First-principles data

With PBEsol, we obtain for Rb2SrIn (space group P4/mmm) a direction-averaged Drude plasma frequency of 3.492 eV, an unscreened plasma energy in the basal plane of 3.629 eV, an intraband plasma frequency ω_p (E ∥ c) of 3.201 eV, a ρ_0λ averaged over transport directions of 18.51 10⁻¹⁶ Ω m², an in-plane ρλ product of 16.93 10⁻¹⁶ Ω m² and a ρ × λ parallel to the c axis of 22.76 10⁻¹⁶ Ω m². With r2SCAN, we obtain for Ge3C (space group R3m) (-2.25% uniaxial deformation along [11-20]) a direction-averaged Drude plasma frequency of 2.050 eV, a ρ_0λ averaged over transport directions of 62.05 10⁻¹⁶ Ω m², an E(ε) − E(0) of 4.050 meV atom⁻¹ and a uniaxial stress σ (positive in tension) of -3.314 GPa. Calculations on ScNbGa (space group P4/nmm) with PBEsol yield a direction-averaged Drude plasma frequency of 3.842 eV, an unscreened plasma energy in the basal plane of 4.534 eV, an intraband plasma frequency ω_p (E ∥ c) of 1.781 eV, a ρ_0λ averaged over transport directions of 16.92 10⁻¹⁶ Ω m², an in-plane ρλ product of 12.88 10⁻¹⁶ Ω m² and a ρ × λ parallel to the c axis of 45.26 10⁻¹⁶ Ω m². Calculations on BaPtZn (space group P63/mmc) with r2SCAN yield a direction-averaged Drude plasma frequency of 4.067 eV, an unscreened plasma energy in the basal plane of 4.374 eV, an intraband plasma frequency ω_p (E ∥ c) of 3.371 eV, a ρ_0λ averaged over transport directions of 22.09 10⁻¹⁶ Ω m², an in-plane ρλ product of 19.64 10⁻¹⁶ Ω m² and a ρ × λ parallel to the c axis of 29.46 10⁻¹⁶ Ω m². With r2SCAN, we obtain for Cu5Ag (space group P-6m2) a direction-averaged Drude plasma frequency of 8.632 eV, an unscreened plasma energy in the basal plane of 8.720 eV, an intraband plasma frequency ω_p (E ∥ c) of 8.453 eV, a ρ_0λ averaged over transport directions of 7.315 10⁻¹⁶ Ω m², an in-plane ρλ product of 6.953 10⁻¹⁶ Ω m² and a ρ × λ parallel to the c axis of 8.165 10⁻¹⁶ Ω m². Calculations on Sc2Pt3Zn (space group P-3m1) with PBEsol yield a direction-averaged Drude plasma frequency of 6.069 eV, an unscreened plasma energy in the basal plane of 6.143 eV, an intraband plasma frequency ω_p (E ∥ c) of 5.918 eV, a ρ_0λ averaged over transport directions of 9.553 10⁻¹⁶ Ω m², an in-plane ρλ product of 9.289 10⁻¹⁶ Ω m² and a ρ × λ parallel to the c axis of 10.13 10⁻¹⁶ Ω m². Calculations on Ga2NP (space group P3m1) ((10-10) in-plane biaxial strain of +1.2%) with PBEsol yield a direction-averaged Drude plasma frequency of 1.879 eV, a ρ_0λ averaged over transport directions of 69.83 10⁻¹⁶ Ω m², an E(ε) − E(0) of 3.013 meV atom⁻¹ and a direction-averaged in-plane stress σ_ip (positive for tension) of 2.552 GPa. Calculations on BaSrAg2Zn2 (space group P-3m1) with r2SCAN yield a direction-averaged Drude plasma frequency of 4.519 eV, an unscreened plasma energy in the basal plane of 5.159 eV, an intraband plasma frequency ω_p (E ∥ c) of 2.838 eV, a ρ_0λ averaged over transport directions of 18.15 10⁻¹⁶ Ω m², an in-plane ρλ product of 14.59 10⁻¹⁶ Ω m² and a ρ × λ parallel to the c axis of 35.45 10⁻¹⁶ Ω m². Calculations on PdGaIn4 (space group P4/mmm) with r2SCAN yield a direction-averaged Drude plasma frequency of 6.580 eV, an unscreened plasma energy in the basal plane of 6.641 eV, an intraband plasma frequency ω_p (E ∥ c) of 6.457 eV, a ρ_0λ averaged over transport directions of 12.78 10⁻¹⁶ Ω m², an in-plane ρλ product of 12.53 10⁻¹⁶ Ω m² and a ρ × λ parallel to the c axis of 13.29 10⁻¹⁶ Ω m². Calculations on TiPtAl2 (space group P4/mmm) with PBEsol (remark: doubtful) yield a direction-averaged Drude plasma frequency of 3.452 eV and an unscreened plasma energy in the basal plane of 3.134 eV. Calculations on Li4IrCu (space group I422) with PBEsol yield a direction-averaged Drude plasma frequency of 3.761 eV, an unscreened plasma energy in the basal plane of 2.870 eV, an intraband plasma frequency ω_p (E ∥ c) of 5.094 eV, a ρ_0λ averaged over transport directions of 22.24 10⁻¹⁶ Ω m², an in-plane ρλ product of 31.26 10⁻¹⁶ Ω m² and a ρ × λ parallel to the c axis of 14.11 10⁻¹⁶ Ω m². Calculations on LuPdSi (space group P63/mmc) with PBEsol yield a direction-averaged Drude plasma frequency of 5.451 eV, an unscreened plasma energy in the basal plane of 4.372 eV, an intraband plasma frequency ω_p (E ∥ c) of 7.136 eV, a ρ_0λ averaged over transport directions of 11.24 10⁻¹⁶ Ω m², an in-plane ρλ product of 17.64 10⁻¹⁶ Ω m² and a ρ × λ parallel to the c axis of 6.514 10⁻¹⁶ Ω m². Calculations on SrAl5 (space group F-43m) with r2SCAN yield a direction-averaged Drude plasma frequency of 6.542 eV and a ρ_0λ averaged over transport directions of 9.546 10⁻¹⁶ Ω m². With PBEsol, we obtain for TaRhCu4 (space group F-43m) (remark: doubtful: two programs disagree under PBEsol) a direction-averaged Drude plasma frequency of 2.577 eV. With PBEsol, we obtain for TiPdTe4 (space group P-3m1) (remark: doubtful) a direction-averaged Drude plasma frequency of 2.721 eV, an unscreened plasma energy in the basal plane of 3.067 eV and an intraband plasma frequency ω_p (E ∥ c) of 1.845 eV. Calculations on AuInPd2 (space group P4/mmm) with PBEsol yield a direction-averaged Drude plasma frequency of 6.212 eV, an unscreened plasma energy in the basal plane of 6.719 eV, an intraband plasma frequency ω_p (E ∥ c) of 5.047 eV, a ρ_0λ averaged over transport directions of 11.83 10⁻¹⁶ Ω m², an in-plane ρλ product of 10.03 10⁻¹⁶ Ω m² and a ρ × λ parallel to the c axis of 18.43 10⁻¹⁶ Ω m².